First-principles data

HSE gives MgAlGaO4 in Imma a cell volume per atom of 9.9 Å³ per atom.
GGA-PBEsol predicts that the InGa2P2Sb(010) surface in Imm2 (8.2 Å film) has a computed band gap E_g of 0.21 eV.